Within SevenNet-l3i5 (machine-learned potential), the (101) surface of Sr5AgZn4 [P4/mmm] (14.9 Å film) is found to have a surface energy of 0.38 J/m2.